Computed values

* Ni2Se3 (space group R-3c), (0001) surface, 13.0 Å film: PBEsol work function 5.1 eV
* Mg4Si4SeO11 (space group No. 1), middle pair: AM05 (remark: doubtful: it includes the strain energy of another functional's geometry) interaction energy of the pair (negative for attraction) -3.353 eV
* ScAgGa (space group No. 189), (10-10) face, 6.4 Å film: HSE06 work function 3.9 eV
* KGaTe2 (space group No. 122): LDA volume 34 Å³ per atom
* HfTi3Si4 (space group No. 26): HSE12s density of states within about 0.4 eV of the Fermi level 0.264 states/eV per atom
* La4Pd4ZnSn3 (space group No. 6): PET-MAD-S 1.6 (machine-learned potential) transverse speed of sound in a polycrystal 1.645 km/s, elastic Debye temperature 190.9 K
* Cr2MoVO6 (space group No. 146), neutral vanadium antisite on the chromium site (site 1 of 2), 40-atom cell: HSE06 density of states within about 0.4 eV of the Fermi level 0.004 states/eV per atom, net spin moment of the cell 3 μB, largest spin moment on one atom 2.384 μB
* Ba7Al4Ge9 (space group No. 42), mercury on the aluminum site (4-fold site), 1 in 8: r2SCAN density of states within about 0.4 eV of the Fermi level 0.305 states/eV per atom
* Ni2Cu2AlIn2 (space group Amm2): r2SCAN volume 14 Å³ per atom
* ScGaAl (space group P-6m2), Cd substituting for Ga, 1 in 12: HSE06 substitution energy 0.7 eV
* ZrNbNO3 (space group No. 4), (1 0 0) face, 10.0 Å film: HSE06 calculated band gap 3.9 eV
* TiPd2 (space group No. 139): MS-B86bl density of states within about 0.4 eV of the Fermi level 0.622 states/eV per atom
* W7Ni6 (space group No. 166): MEAM (force field) volume 13 Å³ per atom
* GaAlS2Se (space group No. 8), cadmium on the aluminum site, 1 in 6: B1WC calculated widest gap near the Fermi level 1.894 eV, calculated gap between filled and empty levels 0.654 eV, net spin moment of the cell 1 μB, largest spin moment on one atom 0.406 μB
* Mg3Au2In (space group Pmc21), neutral In vacancy, 24-atom cell, from the pure elements: r2SCAN formation energy 0.7 eV
* Mn2B (space group I4/mcm), Fe substituting for Mn, 1 in 16: HSE06 density of states within about 0.4 eV of the Fermi level 0.292 states/eV per atom, spin polarisation near the Fermi level 19.26 %, net spin moment of the cell 40.86 μB, largest spin moment on one atom 2.848 μB
* Cs2TlTiCl6 (space group No. 148), neutral thallium self-interstitial, 30-atom cell: r2SCAN+rVV10 net spin moment of the cell 4 μB, largest spin moment on one atom 1.321 μB
* HgAlSCl (space group P3m1): HSE06 formation energy -1.0 eV per atom
* CoIn6 (space group No. 123), neutral vacant indium site (site 2 of 3), 28-atom cell: BEEF-vdW density of states within about 0.4 eV of the Fermi level 0.623 states/eV per atom
* Sb4P2TeS3 (space group No. 8): rev-vdW-DF2 volume 25 Å³ per atom
* Pd7B3 (space group P63mc), neutral B interstitial, 40-atom cell, Pd-rich: r2SCAN formation energy 2.2 eV
* MgZnAg4Si2S8 (space group No. 38): HSE06 median energy of the optical transitions 7.523 eV, energy of mixing from MgAg2SiS4 and ZnAg2SiS4 in the I-42m structure 2.513 meV/atom
* Pd3AuSn2Sb6 (space group No. 148), (0001) face, 3.8 Å film: N12 work function 4.2 eV
* Ta4Mn6NiAu (space group No. 164): MACE-MPA-0 (machine-learned potential) formation energy -0.2 eV per atom
* TiCo4Pt (space group No. 216), nickel on the cobalt site, 1 in 16: PBEsol substitution energy -0.1 eV
* MnCuGa (space group No. 189), (10-10) face, 20.1 Å film: r2SCAN+rVV10 (remark: doubtful: it includes the strain energy of another functional's geometry) surface energy 1.6 J/m²
* vacancy-ordered double perovskite Rb2TiBr6, antimony on the titanium site, 1 in 4: N12 net spin moment of the cell 0.997 μB, largest spin moment on one atom 0.143 μB
* MgCu3Zn2 (space group No. 194), (10-10) face, 10.8 Å film: HSE06 density of states within about 0.2 eV of the Fermi level 0.288 states/eV per atom
* ZrTiSi4 (space group No. 51), (1 0 0) face, 5.4 Å film: r2SCAN surface energy 1.7 J/m²
* AgBiF4 (space group No. 109): PET-MAD-S 1.6 (machine-learned potential) lowest optical phonon at the zone centre (negative if imaginary) -59.87 cm⁻¹
* MoPdRh7 (space group No. 44): MACE-MPA-0 (machine-learned potential) transverse speed of sound in a polycrystal 3.275 km/s, elastic Debye temperature 445.9 K
* VSnS4 (space group No. 13), 2D slab, 1 layer: HISS (remark: doubtful: this k-mesh is coarse for a metal) electron affinity 5.7 eV